{"compound": "Li2TaAsO6", "space_group": "R-3", "method": "DFT (PBEsol)", "wavenumber of the lowest-lying optical phonon at the Brillouin zone centre (negative if imaginary) [cm⁻¹]": 85.48}